A Zn atom (bonded to 4 O; 2.86 Å from the defect) at interstitial H (charge -1; as H on metal; nearest metals Ga at 1.7 Å, Ga at 2.0 Å, Zn at 2.9 Å, Ga at 2.9 Å and Ga at 3.4 Å) in amorphous InGaZnO4 of low density (5.53 g/cm³) was studied in HSE06 on r2SCAN geometries (remark: such values missed their lab check; a learned potential made the glass; usually not the lowest form at this charge; includes a lasting rearrangement of the glass; the sign means little, as η is near 1), where its ⁶⁷Zn C_Q equals -12.4 MHz.